When Cd_Hf in cotunnite HfO2 (Pnma) (1 in 8) is calculated with HSE06 (remark: doubtful: it includes the strain energy of another functional's geometry), the ΔE_sub is 11.71 eV.

We ran LDA on the (010) surface of Y2Ni3B6 (Cmmm) (8.6 Å film) and found that its electronic DOS in a window of about ±0.2 eV centered on the Fermi energy is 0.553 states/eV per atom.

We ran r2SCAN+D3(BJ) on a neutral Si vacancy in MoSi (P4/nmm) (32-atom cell) and found that its electronic DOS in a window of about ±0.4 eV centered on the Fermi energy is 0.369 states/eV per atom.

When monoclinic Y4N2SSe2 (C2/m) is calculated with PBEsol, the strong optical absorption onset E_onset at 10 μm⁻¹ is 2.632 eV, the reflectivity R(λ = 589 nm) is 28.00 %, the real part of the complex refractive index at 589 nm is 3.227, the imaginary refractive index (589 nm) is 0.244, the real part of the complex refractive index at 193 nm is 2.119 and the imaginary refractive index (193 nm) is 1.779.